[HSE06] interstitial hydrogen near the interface between amorphous SiO2 and the underlying amorphous InGaZnO4, depth of 0.3 Å in amorphous SiO2 from interface 2, 1 O neighbor(s) in charge state +1, 1 In and 1 Zn neighbor(s) in charge state -1 (remark: one site in one model): total spin moment in charge state -1 = 0.00 μB, nearest-neighbor distance of the H atom, to Zn, charge state -1 = 1.796 Å, net atomic charge on the H atom from IAO population analysis, charge state -1 = -0.31 e
[HSE06] an O vacancy near the interface of SiO2 on Si(110), 0.9 Å into the amorphous SiO2 from interface 2, at a site bonded to 2 Si (remark: one site in one model): total spin moment in charge state 0 = 0.00 μB, shortest Si···Si separation across the vacancy, charge state 0 = 2.54 Å
[HSE06] an O vacancy near the interface of amorphous Al2O3 on amorphous InGaZnO4, 0.2 Å into the amorphous InGaZnO4 from interface 1, at a site bonded to 1 Al + 1 Ga + 1 Zn (remark: one site in one model): total spin moment in charge state 0 = 0.00 μB, shortest distance between neighboring atoms across the vacancy, Ga-Zn, charge state 0 = 2.45 Å
[HSE06] interstitial C near the interface of SiO2 on the polar faces of 4H-SiC, 0.6 Å into the amorphous SiO2 from interface 2, the C face, (000-1), of 4H-SiC against SiO2, bonded to 1 C + 2 O at charge +2, bonded to 1 C + 1 H + 1 O + 1 Si at charge -2 (remark: one site in one model): total spin moment in charge state 0 = 0.00 μB, nearest-neighbor distance of the C atom, to O, charge state 0 = 1.219 Å, net atomic charge on the C atom from IAO population analysis, charge state 0 = 0.07 e
[HSE06] V_O defect in the interface region of a-HfO2 on a-SiO2, 3.1 Å deep in the a-SiO2 layer measured from interface 1, bonded to 2 Si (remark: one site in one model): total spin moment in charge state -1 = 1 μB, shortest Si···Si separation across the vacancy, charge state -1 = 2.88 Å, largest atomic Hirshfeld spin population, on Si, charge state -1 = 0.41 μB
[HSE06] Cl substituting for Se beside an empty Se site in the other Se sublayer of an unsupported 2H-WSe2 monolayer (remark: such sites, shapes and spins missed their lab check): total spin magnetisation (q = -1) = 0.0 μB, nearest-neighbour Cl–W distance in charge state -1 = 2.42 Å, Bader partial charge on the Cl atom, cell charge -1 = -0.61 e
[HSE06] substitutional W on an Ga site with added H near the amorphous Al2O3/amorphous InGa3Zn2O8 interface, a-InGa3Zn2O8 side of interface 1, d = 0.6 Å (remark: one site in one model; the passivant doesn't stay bonded at the defect): total spin moment in charge state +4 = 0.00 μB
[HSE06] oxygen vacancy with 2 incorporated fluorine atoms near the interface of amorphous HfO2 on amorphous InGa3Zn2O8, a-HfO2 side of interface 1, d = 2.0 Å (remark: one site in one model): total spin moment in charge state +2 = 0.00 μB
[HSE06] in-layer Zr interstitial defect in free-standing ML 1T-ZrSe2 (remark: the same atoms are lower as another defect; the spin is unsure; a carrier spreads over the cell; such sites, shapes and spins missed their lab check): total spin magnetisation (q = 0) = 2 μB
[HSE06] H_i near the interfaces of the HfO2/SiO2/Si(110) stack, 2.3 Å into the amorphous HfO2 from interface 3, the second interface of SiO2 with HfO2, bonded to 1 O at charge +1, bonded to 3 Hf at charge -1 (remark: one site in one model): total spin moment in charge state 0 = 1 μB, nearest-neighbor distance of the H atom, to Hf, charge state 0 = 2.317 Å, net atomic charge on the H atom from IAO population analysis, charge state 0 = 0.06 e, largest atomic Hirshfeld spin population, on H, charge state 0 = 0.57 μB
[HSE06] Sc adatom on free-standing monolayer h-BN (remark: such sites, shapes and spins missed their lab check): total spin magnetisation (q = +2) = 1 μB, nearest-neighbour Sc–N distance in charge state +2 = 2.31 Å, Bader partial charge on the Sc atom, cell charge +2 = 1.62 e, total spin magnetisation (q = +1) = 2 μB, nearest-neighbour Sc–N distance in charge state +1 = 2.49 Å, Bader partial charge on the Sc atom, cell charge +1 = 0.94 e
[HSE06] adatom of H on free-standing monolayer WS2 (2H) under 2% biaxial tension (remark: such sites, shapes and spins missed their lab check): total spin magnetisation (q = +1) = 0.0 μB, nearest-neighbour H–S distance in charge state +1 = 1.35 Å, z(H) − z(outer atomic plane), charge state q = +1 = 1.24 Å, Bader partial charge on the H atom, cell charge +1 = 0.10 e, total spin magnetisation (q = 0) = 1 μB, nearest-neighbour H–S distance in charge state 0 = 1.39 Å
[HSE06] a vacancy of S beside a vacancy of S across the layer in free-standing monolayer 2H-MoS2 (remark: such sites, shapes and spins missed their lab check): total spin magnetisation (q = +1) = 1 μB, total spin magnetisation (q = 0) = 0.0 μB, total spin magnetisation (q = -1) = 1 μB
[HSE06] substitutional Ni on the Mo site in freestanding 2H-MoTe2 monolayer (remark: may be a broken-symmetry spin state; such sites, shapes and spins missed their lab check): total spin magnetisation (q = -1) = 1 μB, total spin magnetisation (q = -2) = 0.0 μB
[HSE06] interstitial H atom near the interface of an Al2O3 layer on Si(001), 7.9 Å into the Si from interface 2, the lower (001) face of Si against Al2O3, bonded to 2 Si at charge +1, bonded to 1 Si at charge -1 (remark: one site in one model): total spin moment in charge state +1 = 0.00 μB, nearest-neighbor distance of the H atom, to Si, charge state +1 = 1.588 Å, net atomic charge on the H atom from IAO population analysis, charge state +1 = -0.14 e